Simulation summary

Within RPBE, a lone W adatom on the Au-alloyed Mo(110) surface, with Au in 25% of top-layer sites (remark: not checked against measurements; the adatom is metastable, as it's lower once it enters or rearranges the surface; the added element's arrangement is assumed) is found to have a hopping diffusion barrier in the easiest direction of 1.310 eV and a barrier for exchange with a surface atom of 0.817 eV. Within HSE06//r2SCAN+rVV10, Al on 1L 1T-SnS2 (one adsorbed atom) (remark: the same calculation in r2SCAN+rVV10 missed its lab check on barriers; the program warned about an electronic state; may depend on the cell and k-mesh) is found to have a hopping diffusion barrier in the easiest direction of 1.551 eV. one Ni atom adsorbed on the Co(0001) slab with an applied equibiaxial tensile strain of 3% was studied in RPBE (remark: not checked against measurements), where its hopping diffusion barrier in the easiest direction equals 0.153 eV. Pt/m-ZrO2(-111) (single adatom, clean surface) was studied in DFT (PBEsol) (remark: the same calculation in r2SCAN+rVV10 missed its lab check on barriers; the adatom is metastable, as it's lower once it enters or rearranges the surface; it may sink or react before it hops), where its hopping diffusion barrier in the easiest direction equals 1.218 eV.